[rev-vdW-DF2] CH3 on Ru(0001) with 5.9 preadsorbed O atoms per nm², 1.02 nm² cell (remark: this method missed its lab check on clean surfaces): adsorption energy (negative if bound) = -2.15 eV, change in adsorption energy from the clean surface (positive if weaker) = 0.33 eV